Computed values

When TiMo2 (Cmmm) (on the lattice of TiNb2) is calculated with PET-OMat-S (machine-learned potential) (remark: without LO-TO splitting), the top optical phonon is 209 cm⁻¹. We ran r2SCAN+rVV10 on CaNiZn4 (P-6m2, No. 187) and found that its density of states within about 0.2 eV of the Fermi level is 0.449 states/eV per atom. We ran AM05 on V2Co3Al (P4/mmm, No. 123) (remark: doubtful: it includes the strain energy of another functional's geometry) and found that its energy of formation is -0.24 eV per atom. We ran WC on MnAlF5 (Immm, No. 71) and found that its lowest optical phonon at the zone centre (negative if imaginary) is 51.30 cm⁻¹. When Ga2AlB2N5 (Imm2) is calculated with rVV10, the volume is 9.1 Å³ per atom. When Sb4S5Te (C2/m) is calculated with r2SCAN+SOC, the volume is 34.8 Å³ per atom. We ran LDA on Ca2CdI6 (P-31m) (remark: doubtful) and found that its mean electron mass is 0.34 electron masses. We ran HSE on Li2InGaSe4 (I-4, No. 82) (+3% uniaxial deformation along [001]) and found that its theoretical smallest direct gap is 2.830 eV. When B5P3BiSb (R3m, No. 160) is calculated with LDA, the density of states within about 0.2 eV of the Fermi level is 0.073 states/eV per atom. We ran GGA-PBEsol on kesterite-type Cu2ZnGeS4 ((110) biaxial strain, ε = +1.5%) and found that its lowest optical phonon at the zone centre (negative if imaginary) is 80.59 cm⁻¹. When Ge2TeSe6 (C2/m) is calculated with vdW-DF-cx (remark: doubtful: it includes the strain energy of another functional's geometry), the energy of formation is -0.10 eV per atom. We ran GGA-PBEsol on Mo3Pt (P2/m) (remark: without LO-TO splitting) and found that its top optical phonon is 222 cm⁻¹. When Ge4S3Se3Te2 (P3m1, No. 156) (constrained to the Sn4S3Se3Te2 lattice) is calculated with v2-sregTM, the density of states within about 0.4 eV of the Fermi level is 0.580 states/eV per atom. When CaHfN2 (P4/nmm, No. 129) is calculated with LDA, the theoretical band gap is 1.73 eV. We ran HSE on PbRuTeO6 (P312, No. 149) ((0001) biaxial strain, ε = -2%) (remark: without LO-TO splitting) and found that its top optical phonon is 690 cm⁻¹. When LaRu2Si2N (I4/mmm, No. 139) (+3% uniaxial deformation along [110]) is calculated with r2SCAN-L, the density of states within about 0.2 eV of the Fermi level is 0.233 states/eV per atom, the energy relative to the unstrained cell is 7.155 meV/atom and the uniaxial stress, positive in tension is 5.019 GPa.